| Crystal | Space group | Case | Method | Remark | Result |
|---|---|---|---|---|---|
| Ga7P5Sb2 | #160 | - | OFR2 | - | formation energy -0.32 eV per atom |
| CrVCaB6 | #44 | -0.8% biaxial strain in the (001) plane | DFT (r2SCAN) | - | electronic density of states near the Fermi level (within about 0.2 eV) 0.366 states/eV per atom; E(ε) − E(0) 1.692 meV atom⁻¹; average in-plane normal stress (+ tensile, − compressive) -3.670 GPa |
| VPt2Al4 | R-3m | - | vdW-DF2 | not the ground state | magnetic moment per atom 0.00 Bohr magnetons per atom |
| NaAu3HfTe4 | P-43m | +3.6% biaxial strain in the (001) plane, other dimensions held | DFT (PBEsol) | - | reciprocal of the direction-averaged inverse hole effective mass 0.325 m_0; E(ε) − E(0) 19.55 meV atom⁻¹; average in-plane normal stress (+ tensile, − compressive) 2.690 GPa |
| PtTiSr2O6 | #124 | - | DFT (PBEsol) | - | formation energy -2.43 eV per atom |
| HfC12 | #225 | - | DFT (PBEsol) | - | formation energy 2.14 eV per atom |
| MnTeS2 | #166 | -1% biaxial strain in the (0001) plane | DFT (LDA) | - | E(ε) − E(0) 1.980 meV atom⁻¹; average in-plane normal stress (+ tensile, − compressive) -1.804 GPa |
| ZnCu2Pt2 | #166 | - | PET-OMat-S (machine-learned potential) | - | compression modulus 167 GPa |
| ordered Ti0.5Zr0.5O2 | #12 | -3% uniaxial strain along [001] | DFT (PBEsol) | doubtful | reciprocal of the direction-averaged inverse hole effective mass 3.135 m_0 |
| Ni3Cr | #59 | - | DFT (PBEsol) | - | formation energy -0.02 eV per atom |
| Hf8Si | I4/mmm | - | DFT (LDA) | - | mean atomic volume 19.6 Å^3/atom |
| AlAg2AuSc4 | #166 | on the lattice of Sc4AuAg2In | DFT (PBEsol) | - | single-crystal elastic constant C33 157.2 GPa; single-crystal elastic constant C44 29.96 GPa; Poisson's ratio from the Hill-averaged bulk and shear moduli 0.326; longitudinal wave velocity of the polycrystalline aggregate 4.416 km/s; aggregate shear-wave velocity V_S 2.244 km/s; Θ_D (elastic) 276.8 K |